Calculations on orthorhombic CoRu intermetallic (Pmma) with r2SCAN, with independent particles yield a film's extinction coefficient k at 193 nm of 2.22 and a film's refractive index n at 193 nm of 0.92.
Calculations on orthorhombic CuGe3N4 (Aea2) with r2SCAN+rVV10 with the gap of HSE06, with independent particles yield a film's extinction coefficient k at 193 nm of 0.98 and a film's refractive index n at 193 nm of 2.56.
Calculations on monoclinic copper iodide (CuI) (C2/m) with r2SCAN+rVV10 with the gap of HSE06, with independent particles yield a film's extinction coefficient k at 193 nm of 1.36 and a film's refractive index n at 193 nm of 2.55.
Calculations on tetragonal yttrium iridium germanide (Y2Ir3Ge5) (P4mm) with r2SCAN, with independent particles yield a film's extinction coefficient k at 193 nm of 2.20, a film's refractive index n at 193 nm of 1.78 and a thickness for an optical density of 3 at 193 nm of 49 nm.